First-principles data

optB88-vdW//rev-vdW-DF2 gives the dissociation of adsorbed HCHO into adsorbed CH2 and O on Br-precovered Mo(110) (6.2 Br atoms per nm²) (lateral cell area: 1.12 nm²) (remark: the same calculation in rev-vdW-DF2 missed its lab check on clean surfaces' barriers; any barrier to entering the layer is left out) a TS energy vs. gas-phase reactant of -1.42 eV.
optB88-vdW//rev-vdW-DF2 gives the decomposition of CH3CH2OH* into CH3CHOH* and H* over Ir(111) with MeCp preadsorbed at 1.9 × 10¹⁴ cm⁻² (lateral cell area: 1.61 nm²) (remark: the same calculation in rev-vdW-DF2 missed its lab check on clean surfaces' barriers; any barrier to entering the layer is left out) a TS energy vs. gas-phase reactant of 0.00 eV.
RPBE//rev-vdW-DF2 predicts that the reaction Si2H6* → SiH3SiH2* + H* on Rh(111) precovered with 11.9 F per nm² (1.01 nm² cell) (remark: the saddle has no imaginary mode on a rigid slab; a reactant or product has no intact minimum) has a TS energy vs. gas-phase reactant of 0.67 eV.
r2SCAN+rVV10//rev-vdW-DF2 predicts that the dissociation step *RuCl2(CO)3 → *RuCl2(CO)2 + *CO on Cl/Ru(0001) with 3.9 Cl atoms per nm² already on the surface (lateral cell area: 1.02 nm²) (remark: the same calculation in rev-vdW-DF2 missed its lab check on clean surfaces' barriers; the saddle has no imaginary mode on a rigid slab; the layer rearranges into a higher form than its reference, and a lower one may exist; any barrier to entering the layer is left out) has a TS energy vs. gas-phase reactant of -4.43 eV.
optB88-vdW//rev-vdW-DF2 predicts that the dissociation of adsorbed SiH2I2 into adsorbed SiH2I and I on F-covered, Si-terminated tetragonal MoSi2(112) (14.5 F nm⁻²) (lateral cell area: 1.24 nm²) (remark: the same calculation in rev-vdW-DF2 missed its lab check on clean surfaces' barriers; the layer has a lower arrangement that the search missed; the surface itself rearranges; the layer rearranges into a higher form than its reference, and a lower one may exist; may include a further rebuilding of the surface; only an estimate, as no saddle converged) has a TS energy vs. gas-phase reactant of 4.02 eV and a coverage-induced shift of the transition-state energy from its clean-surface value, both relative to the gas phase of 4.50 eV.
r2SCAN+rVV10//rev-vdW-DF2 gives the loss of one F atom from adsorbed Al(CH3)2F to the Pt(111) surface, leaving Al(CH3)2* and F* (remark: the same calculation in rev-vdW-DF2 missed its lab check; the barrier may be far too high, as the path may not begin at the reactant's lowest pose; a reactant or product has no intact minimum) a TS energy vs. gas-phase reactant of -1.14 eV.